Calculated properties

Task: estimate the HSE06 result for AlB2-type ZrB2 (space group P6/mmm) (remark: without LO-TO splitting).
Answer: highest-frequency Γ mode without LO–TO splitting 800 cm-1

Task: estimate the r2SCAN+D3(BJ) result for Ti2TaS5Se (space group P3m1, No. 156) (under an applied pressure of 6 GPa).
Answer: dilatation ΔV/V -9.821 %

Task: estimate the HSE06 result for CsKSe (space group P4/nmm, No. 129).
Answer: volume per atom 40.5 Å³ per atom

Q: What does r2SCAN give for SrY2Ag2Au (space group I4mm, No. 107)?
A: The crystallographic density D_x is 7.480 g/cm^3, the ⟨d_NN⟩ is 3.108 Å, the lattice parameter a is 5.190 Å, the lattice parameter c is 22.35 Å and the mean interatomic distance between strontium and its 14 nearest neighbouring atoms is 3.539 Å.

Task: estimate the PBEsol result for TiNbRu2 (space group P4/mmm, No. 123) (+1.2% shear deformation between [100] and [001]).
Answer: lowest Γ-point phonon frequency excluding acoustic modes (imaginary reported as negative) 113.0 cm-1

Q: What does optB86b-vdW give for Hf2WIn (space group P4/mmm, No. 123)?
A: The N(E) within ~0.2 eV of E_F is 0.523 states/eV per atom and the Fermi velocity averaged over the Fermi surface is 4.599 10⁵ m/s.

Q: What does PBEsol give for hcp Al (space group P63/mmc) (remark: without LO-TO splitting)?
A: The highest-frequency Γ mode without LO–TO splitting is 319 cm-1.

Q: What does r2SCAN give for Sr3NF3 (space group P21/m, No. 11) (keeping the Ba3NF3 lattice)?
A: The lowest Γ-point phonon frequency excluding acoustic modes (imaginary reported as negative) is -47.19 cm-1.

Task: estimate the CHGNet 0.3.0 (machine-learned potential) result for Ti4Ni4In2BiSb (space group I-4) (-1.5% biaxial strain in the (001) plane, other dimensions held) (remark: without LO-TO splitting).
Answer: highest-frequency Γ mode without LO–TO splitting 239 cm-1

Task: estimate the PET-MAD-S 1.6+D3(BJ) (machine-learned potential) result for CdZnGeSe4 (space group I-4, No. 82) (uniaxial strain ∥ [100]: +2.4%).
Answer: volume per atom 25.2 Å³ per atom

Q: What does SCAN give for BaRuAs (space group P4/nmm, No. 129)?
A: The N(E) within ~0.2 eV of E_F is 0.605 states/eV per atom.

Task: estimate the HSE06 result for Pd2PtAu (space group P4/mmm, No. 123).
Answer: heat of formation -0.05 eV per atom

Task: estimate the MS-B86bl result for ZrPt2SSe5 (space group P3m1, No. 156).
Answer: N(E) within ~0.2 eV of E_F 0.109 states/eV per atom

Q: What does PBEsol give for RhMg (space group R-3m, No. 166)?
A: The elastic stiffness constant C33 is 239.9 GPa, the elastic stiffness constant C44 is 57.67 GPa, the highest Gamma-point phonon wavenumber of the calculated cell is 312.6 cm-1, the polycrystalline Poisson's ratio ν (Hill average) is 0.287, the polycrystalline longitudinal elastic wave velocity v_l is 5.462 km s⁻¹ and the polycrystalline transverse sound velocity is 2.985 km s⁻¹.

Task: estimate the r2SCAN result for Lu2O2Te (space group P-3m1, No. 164) (biaxial ε_∥ = +0.5%, (10-10) plane).
Answer: energy relative to the unstrained structure 0.609 meV/atom and half-trace of the in-plane stress tensor (compression negative) 1.082 GPa

Task: estimate the r2SCANh result for NiO (space group R-3m, No. 166) (uniaxial strain ∥ [1-100]: -3%).
Answer: net magnetization 0.00 μB per atom

Task: estimate the r2SCAN result for Au3TaTe4 (space group P-43m, No. 215) (keeping the Ag3TaTe4 lattice).
Answer: ⟨d_NN⟩ 2.724 Å and average Au-site bond length (4 nearest neighbors) 2.763 Å

Task: estimate the PBEsol result for In3Au6Bi2Sb (space group P1, No. 1).
Answer: heat of formation -0.12 eV per atom

Q: What does PBEsol give for CuPF6 (space group Fm-3m, No. 225)?
A: The computed smallest direct gap is 0.700 eV.

Task: estimate the HSE06 result for Pb3STeSe (space group C2/m, No. 12).
Answer: crystallographic density D_x 7.918 g/cm^3, ⟨d_NN⟩ 3.064 Å, lattice parameter a 22.82 Å, cell length b 4.398 Å, lattice parameter c 7.625 Å and cell angle beta (conventional cell) 109.5 degrees

Task: estimate the PBEsol result for Cu2SnTe3 (space group Imm2, No. 44) (biaxial ε_∥ = +2%, (010) plane) (remark: without LO-TO splitting).
Answer: highest-frequency Γ mode without LO–TO splitting 178 cm-1

Q: What does LDA give for Co2Ga2Ge (space group P-3m1)?
A: The N(E) within ~0.2 eV of E_F is 0.655 states/eV per atom.

Task: estimate the PET-OMAD-S (machine-learned potential) result for CdBePH (space group P3m1, No. 156).
Answer: elastic stiffness constant C44 15.27 GPa, polycrystalline Poisson's ratio ν (Hill average) 0.327, polycrystalline longitudinal elastic wave velocity v_l 4.296 km s⁻¹, polycrystalline transverse sound velocity 2.177 km s⁻¹ and Debye temperature Θ_D from the average sound velocity 308.9 K

Task: estimate the PBEsol result for RhCu2Al3 (space group Cmmm, No. 65).
Answer: volume per atom 13.0 Å³ per atom

Q: What does WC give for Pb3Hf2ZrO9 (space group P3m1, No. 156)?
A: The computed smallest direct gap is 3.036 eV.

Task: estimate the HSE06 result for Y2InS (space group R-3m, No. 166) (keeping the Sc2InS lattice) (remark: doubtful).
Answer: Fermi velocity averaged over the Fermi surface 5.290 10⁵ m/s

Task: estimate the PBEsol result for CoGe4 (space group Ccce, No. 68).
Answer: volume per atom 15.8 Å³ per atom

Task: estimate the MACE-MPA-0 (machine-learned potential) result for ZrWNb2N4 (space group P3m1, No. 156).
Answer: volume per atom 11.1 Å³ per atom

Q: What does r2SCAN give for CsHO (space group Cmc21) (+3% biaxial strain in the (001) plane)?
A: The energy relative to the unstrained structure is 2.902 meV/atom and the half-trace of the in-plane stress tensor (compression negative) is 0.821 GPa.

Task: estimate the PBEsol+DMFT result for CoB2 (space group Pmmn, No. 59).
Answer: maximum dynamically screened moment of a d shell in the paramagnetic state 0.139 Bohr magnetons, largest equal-time local magnetic moment of any d shell 1.420 Bohr magnetons and quasiparticle mass renormalization 1.189

Task: estimate the GW (G₀W₀@PBEsol) result for YNaSSe (space group Cmm2, No. 35) (keeping the YAgSSe lattice).
Answer: computed band-gap energy 3.18 eV

Task: estimate the LDA result for BiGaF6 (space group R-3, No. 148) (biaxial ε_∥ = +1%, (11-20) plane).
Answer: energy relative to the unstrained structure 0.530 meV/atom and half-trace of the in-plane stress tensor (compression negative) 0.623 GPa